Ag₂CaGeCl₆ in R3 by DFT (LDA) → mean electron mass 1.20 m_e
Cd₂PbZnSTe₃ in Amm2 by DFT-HSE06 → calculated smallest direct gap 0.975 eV
Cs2SICl3Br2 in Fmm2 by DFT-HSE06 (remark: doubtful: it includes the strain energy of another functional's geometry) → energy of mixing from Cs2SCl4Br2 and Cs2SI4Br2 in the I4/mmm structure 10.51 meV/atom
Fr₄ZnP₂ in R3̄m by DFT-HSE06 → energy of formation -0.34 eV/atom